First-principles data

compound & symmetry & case & functional & remark & result \\
\hline
zinc-blende SnGe & - & - & LDA+SOC & doubtful & electronic DOS in a window of about ±0.2 eV centered on the Fermi energy 0.040 states/eV per atom \\
TaNbS$_{2}$F$_{4}$ & P4/mmm & uniaxial strain ε = -1% along [100] & GGA-PBE & - & electronic DOS in a window of about ±0.2 eV centered on the Fermi energy 0.428 states/eV per atom \\
NaP (sodium monophosphide) & P4/mmm & - & LDA+SOC & - & electronic DOS in a window of about ±0.2 eV centered on the Fermi energy 0.268 states/eV per atom; ⟨v$_{F}$⟩ 10.91 10⁵ m/s \\
Bi$_{2}$RuAlO$_{6}$ & Fm$\bar{3}$m & pressure: 2 GPa & GGA-PBE & - & electronic DOS in a window of about ±0.2 eV centered on the Fermi energy 0.429 states/eV per atom; spin polarization ratio near the Fermi energy -22.64 % \\
Mg$_{2}$ScPO$_{2}$ & I4/mmm & pressure: 16 GPa & GGA-PBEsol & - & electronic DOS in a window of about ±0.2 eV centered on the Fermi energy 0.019 states/eV per atom \\
Cu$_{2}$CdZnO$_{4}$ & P4/mmm & - & r²SCAN & - & electronic DOS in a window of about ±0.2 eV centered on the Fermi energy 0.480 states/eV per atom \\
SnSi$_{2}$CGe$_{2}$ & Imm2 & +1.2% (010) biaxial strain & GGA-PBE & - & electronic DOS in a window of about ±0.2 eV centered on the Fermi energy 0.019 states/eV per atom; elastic strain energy 3.102 meV per atom; average in-plane normal stress (+ tensile, − compressive) 2.163 GPa \\
PdNiGe$_{2}$ & P2$_{1}$/m & -1.5% (001) biaxial strain & LDA & - & electronic DOS in a window of about ±0.2 eV centered on the Fermi energy 0.335 states/eV per atom; elastic strain energy 4.428 meV per atom; average in-plane normal stress (+ tensile, − compressive) -3.215 GPa \\